Simulation summary

[HSE06] TiNbPd2 (No. 123): formation enthalpy = -0.42 eV per atom
[PBEsol] BaAu3Si (No. 160): formation enthalpy = -0.56 eV per atom
[HSE06] MgTiPt6 (No. 123): formation enthalpy = -0.90 eV per atom
[r2SCAN+D3(BJ)+SOC] Sb3GaSe2S2Te2 (No. 8) (remark: doubtful: it includes the strain energy of another functional's geometry): formation enthalpy = -0.30 eV per atom
[r2SCAN] Pb3Sn2SeTe4 (I4mm): formation enthalpy = -0.43 eV per atom
[vdW-DF3-opt2] Ti2TaVGe2 (No. 115): formation enthalpy = -0.54 eV per atom
[SevenNet-l3i5 (machine-learned potential)] TaRhNi2 (P4/mmm): formation enthalpy = -0.42 eV per atom
[r2SCAN] Rh7In (Fm-3m): formation enthalpy = -0.10 eV per atom
[r2SCAN+rVV10] MnCo2CuN (No. 123): formation enthalpy = -0.14 eV per atom
[optB86b-vdW] Ti8Ni2AgPd (No. 139) (remark: doubtful: it includes the strain energy of another functional's geometry): formation enthalpy = -0.28 eV per atom
[HSE06] NbO2 (No. 205): formation enthalpy = -2.32 eV per atom [lab value: NbO2 (tetragonal, I41/a): formation enthalpy -807 kJ/mol (298 K)]
[PBEsol] TiRuAl5 (No. 123): formation enthalpy = -0.44 eV per atom
[r2SCAN] HfW3C2As2 (No. 156): formation enthalpy = -0.18 eV per atom
[BEEF-vdW] AlInGa4P2As4 (C222): formation enthalpy = -0.35 eV per atom
[r2SCAN] ordered Na0.75Li0.25Cl (No. 44): formation enthalpy = -2.02 eV per atom
[SevenNet-0 (machine-learned potential)] A15 Cr3Ir: formation enthalpy = -0.16 eV per atom